Simulation summary

Task: estimate the one-shot HSE06 on r2SCAN+rVV10 orbitals and geometries result for a free-standing (111) film of 3 cation layers cut from monoclinic (P21/c) ZrO2 (with 4 H2O taken up on each face per 49 Å² cell) (remark: not checked against measurements; sensitive to the arrangement of H; the k-mesh can miss a band edge).
Answer: electron affinity (from the bulk band edge, mean of both faces) 1.79 eV

Q: What does HSE06 on r2SCAN+rVV10 geometries give for a free-standing HfO2 slab (parent phase: non-polar orthorhombic Pbcn, orientation: (001), cation layers: 6) (2 adsorbed H2O per face per 28 Å² surface unit cell, indices based on a 4.9 × 5.7 × 5.2 Å unit cell) (remark: not checked against measurements; sensitive to the arrangement of H; the k-mesh can miss a band edge)?
A: The electron affinity (from the bulk band edge, mean of both faces) is 1.41 eV.

Task: estimate the r2SCAN+rVV10 result for a free-standing (101) film of 5 cation layers cut from tetragonal (P42/nmc) Hf0.5Zr0.5O2 (indexed on a 3.6 × 3.6 × 5.2 Å cell, Hf and Zr in alternate planes, with 1 × (3 O replaced by 2 N) on each face per 45 Å² cell) (remark: not checked against measurements; it may have no barrier to the lower form; only metastable; the k-mesh can miss a band edge).
Answer: electron affinity (from the bulk band edge, face with the higher vacuum level) 3.02 eV and electron affinity (from the bulk band edge, face with the lower vacuum level) 2.67 eV